First-principles data

## diamond-cubic Ge (Fd-3m), silver on a lattice site, at the measured lattice, charge -2, spin 1/2, about Cs symmetry, nucleus: Ge with 3 Ge at 2.43 to 2.45 Å and 1 Ag at 2.48 Å, with the most spin
DD-PBE0 on HSE06 geometries results
remark: probably depends on the cell's size; sensitive to the k-mesh; the isotropic part lacks core polarization
isotropic ⁷³Ge hyperfine coupling a: -69.8 MHz
axial ⁷³Ge hyperfine coupling b (A∥ = a + 2b): -9.95 MHz